Computed values

Within harmonic transition-state theory on rev-vdW-DF2, the reaction Ru(cymene)(chd)* → Ru(cyclo[CH2CHCHCHCHCH])(cymene)* + H* on Ru(0001) precovered with 7.5 O per nm² (1.59 nm² cell, chd: 1,3-cyclohexadiene, cymene: p-cymene) (remark: this method missed its lab check on clean surfaces' barriers; includes a transfer of charge that depends on the cell, and is probably overstated; may be too fast, as any rise to the separated fragments isn't counted) is found to have a log10 of the forward rate constant in s⁻¹ at 200 °C of 9.3, a log10 of the forward rate constant in s⁻¹ at 300 °C of 9.9 and a log10 of the forward rate constant in s⁻¹ at 400 °C of 10.4.